Calculated properties

| Crystal | Symmetry | System | Theory | Remark | Result |
|---|---|---|---|---|---|
| tungstenite (WS2) | P6_3/mmc | H_i–H_i pair, 2H polytype, at the measured lattice, charge 0, C2h symmetry | HSE06 hybrid DFT | - | d(H–H) at the defect 0.750 angstrom |
| α-quartz SiO2 | P3221 | interstitial H next to interstitial H, charge 0, C2 symmetry | RPBE at r²SCAN's lattice | - | d(H–H) at the defect 0.734 angstrom |
| monoclinic Ga2O3 | - | H_i–H_i pair, Cs geometry, charge q = 0 | HSE06 at r²SCAN's lattice | the structure may be metastable in r2SCAN | d(H–H) at the defect 0.739 angstrom |
| MgO | Fm-3m | H_i–H_i pair, 0 charge state, C_3v configuration | r2SCAN meta-GGA | the structure may be metastable in r2SCAN; the structure changed as it relaxed | d(H–H) at the defect (78-site cell, 1 k-point) 0.793 angstrom; net μ_spin 0 μB |
| theta-Al2O3 | - | H_i–H_i pair, Cs geometry, charge q = 0 | HSE06 at r²SCAN's lattice | - | d(H–H) at the defect 0.738 angstrom |
| molybdenite (MoS2) | P6_3/mmc | H_i–H_i pair, 2H polytype, at the measured lattice, charge 0, Ci symmetry | RPBE | - | d(H–H) at the defect 0.756 angstrom |
| diamond-cubic Ge | - | H_i–H_i pair, at the experimental lattice constant, q = 0, point group Cs | r2SCAN meta-GGA | the cell may be too small | d(H–H) at the defect (64-site cell, 1 k-point) 0.754 angstrom; net μ_spin 0 μB |
| h-BN | - | H_i–H_i pair, at the measured lattice, charge 0, nearly C2h symmetry | RPBE | - | d(H–H) at the defect 0.736 angstrom |
| wurtzite AlN | - | H_i–H_i pair, 0 charge state, C_3v configuration | PBEsol at r²SCAN's lattice | - | d(H–H) at the defect 0.765 angstrom |